Simulation summary

ordered Sb$_2$Se$_{1.5}$Te$_{1.5}$ (C2/m, #12) by SevenNet-l3i5+D3(BJ) (machine-learned potential) → frequency of the lowest Γ-point optical mode (negative values denote imaginary frequencies) 42.19 cm⁻¹
TiSiO4 (Cmmm) by DFT-LDA → frequency of the lowest Γ-point optical mode (negative values denote imaginary frequencies) 109.2 cm⁻¹
TiSnS$_2$Se$_2$ (P2/m, #10) by DFT-LDA → frequency of the lowest Γ-point optical mode (negative values denote imaginary frequencies) 48.85 cm⁻¹
YScIn2N4 (C2/m) by PET-OMAD-S (machine-learned potential) → frequency of the lowest Γ-point optical mode (negative values denote imaginary frequencies) 121.2 cm⁻¹
RuNiAl$_6$ (P-6m2, #187) by PET-OMat-S (machine-learned potential) → frequency of the lowest Γ-point optical mode (negative values denote imaginary frequencies) 93.82 cm⁻¹
TiSnSSe$_3$ (Pm, #6) by PBE+D3(BJ) → frequency of the lowest Γ-point optical mode (negative values denote imaginary frequencies) 51.59 cm⁻¹
ZnSnO$_3$ (C2/m, #12) by SevenNet-0 (machine-learned potential) → frequency of the lowest Γ-point optical mode (negative values denote imaginary frequencies) 69.63 cm⁻¹
Be$_3$Zn$_3$S$_4$Se$_2$ (Cm, #8) by SevenNet-0 (machine-learned potential) → frequency of the lowest Γ-point optical mode (negative values denote imaginary frequencies) 86.79 cm⁻¹
Sb$_6$SSe$_2$Te$_6$ (Cm, #8) by SevenNet-l3i5+D3(BJ) (machine-learned potential) → frequency of the lowest Γ-point optical mode (negative values denote imaginary frequencies) 44.83 cm⁻¹
β-Sn3N4 (P63/m) by MACE-MPA-0 (machine-learned potential) → frequency of the lowest Γ-point optical mode (negative values denote imaginary frequencies) -47.59 cm⁻¹
ordered Hf$_{0.5}$Zr$_{0.5}$N (P-6m2, #187) by DFT-LDA → frequency of the lowest Γ-point optical mode (negative values denote imaginary frequencies) 167.7 cm⁻¹
ordered Sc$_{0.5}$In$_{0.5}$N (C2/m, #12) by PET-OMat-S (machine-learned potential) → frequency of the lowest Γ-point optical mode (negative values denote imaginary frequencies) 119.8 cm⁻¹
ordered TaW$_{0.5}$Mo$_{0.5}$Si$_4$ (Cmm2, #35) by PET-OMat-S (machine-learned potential) → frequency of the lowest Γ-point optical mode (negative values denote imaginary frequencies) 97.74 cm⁻¹
Ag$_4$WO$_4$ (I4/mmm, #139) by PET-OMat-S (machine-learned potential) → frequency of the lowest Γ-point optical mode (negative values denote imaginary frequencies) 31.08 cm⁻¹
Cd2HgSeTe2 (P3m1) by Stillinger-Weber (force field) → frequency of the lowest Γ-point optical mode (negative values denote imaginary frequencies) 38.76 cm⁻¹
ordered Si$_{1.5}$Ge$_{0.5}$C (Imm2, #44) by MACE-MPA-0 (machine-learned potential) → frequency of the lowest Γ-point optical mode (negative values denote imaginary frequencies) 151.1 cm⁻¹